When Cu2NiRu (space group P4/mmm, no. 123) is calculated with LAK, the computed band gap is 0.00 eV. When an atomically thin sheet of In2MgSe4 is calculated with WC, the computed band gap is 0.73 eV.